First-principles data

ordered AlSe0.5S0.5, 2D sheet, at the lattice parameters of Ga2SeS | HSE06@PBE (remark: doubtful) | VBM depth below vacuum 6.46 eV
Sb2Te3, sheet | DFT-LDA | VBM depth below vacuum 5.11 eV
GeSnS2Se2, sheet | HSEsol | VBM depth below vacuum 6.54 eV
InS, 2D sheet | DFT (PBE) | VBM depth below vacuum 5.76 eV
Zr3Cl4F2, sheet, -1.5% uniaxial strain in its plane, at right angles to a shortest lattice vector | DFT (PBEsol) | VBM depth below vacuum 4.03 eV
Pt3TeS2Se3, sheet, -2% biaxial strain in its plane | PBE0@PBE | VBM depth below vacuum 6.22 eV
BiCl3, 2D sheet, εyy = +1.6%, other strain components zero, y in-plane and ⊥ shortest lattice vector | HSE06 hybrid DFT | VBM depth below vacuum 8.54 eV
InSbTe3, 2D sheet | DFT (PBE) (remark: doubtful) | VBM depth below vacuum 5.18 eV
GeSe, sheet | DFT-LDA | VBM depth below vacuum 4.38 eV
CaCl2, sheet | DFT-LDA | VBM depth below vacuum 8.36 eV
ordered GeS1.5Se0.5, 2D sheet | MS2 (remark: doubtful) | VBM depth below vacuum 5.92 eV
Pb2Sc2S5, 2D sheet | HSE06 hybrid DFT | VBM depth below vacuum 6.57 eV
ordered InSe0.5S0.5, 2D sheet | MS2 (remark: doubtful) | VBM depth below vacuum 6.48 eV
Bi2STe2, 2D sheet | DFT (PBE) (remark: doubtful) | VBM depth below vacuum 6.18 eV
PtTe2, sheet | HSEsol | VBM depth below vacuum 5.14 eV
PtSSe, 2D sheet | DFT (PBE) (remark: doubtful) | VBM depth below vacuum 6.31 eV
As2Se3, sheet | HSE06@PBE | VBM depth below vacuum 5.69 eV
GaTe, sheet | r2SCAN+rVV10 | VBM depth below vacuum 5.53 eV
P, 2D sheet, +1.6% equibiaxial in-plane strain | DFT (PBE) | VBM depth below vacuum 5.08 eV
PbO, 2D sheet | HSE06 hybrid DFT | VBM depth below vacuum 5.26 eV
ordered Hf0.75Zr0.25Se2, 2D sheet, +0.75% equibiaxial in-plane strain | PBE0@PBE | VBM depth below vacuum 6.48 eV
W3MoS2Se6, 2D sheet, -3% equibiaxial in-plane strain | DFT (PBE) (remark: doubtful) | VBM depth below vacuum 5.00 eV
Ge2CO2, 2D sheet, -3% equibiaxial in-plane strain | PBE+D3(BJ) | VBM depth below vacuum 7.53 eV
ZrSSe, 2D sheet | RPBE | VBM depth below vacuum 5.89 eV
ZnBi2S4, sheet | WC | VBM depth below vacuum 6.00 eV
WS2, 2D sheet | revPBE | VBM depth below vacuum 5.61 eV
LiBr, 2D sheet, +3.2% equibiaxial in-plane strain | HSE06@PBE | VBM depth below vacuum 8.02 eV
Cr2I2ClBr3, 2D sheet, -0.5% equibiaxial in-plane strain | DFT (PBE) (remark: doubtful) | VBM depth below vacuum 6.20 eV
Cr2F3Cl3, 2D sheet, uniaxial ΔL/L0 = +2.4% along the in-plane direction orthogonal to a shortest lattice vector | r2SCAN meta-GGA (remark: doubtful) | VBM depth below vacuum 7.08 eV
ZnSiBr6, 2D sheet | DFT (PBE) | VBM depth below vacuum 6.84 eV
GeSb2Te4, 2D sheet, uniaxial Δa/a0 = +1%, with a the shortest lattice vector | DFT-LDA (remark: doubtful) | VBM depth below vacuum 4.83 eV
Ti2Cl3Br3, sheet, +1% biaxial strain in its plane | PBE+rVV10L (remark: doubtful) | VBM depth below vacuum 5.08 eV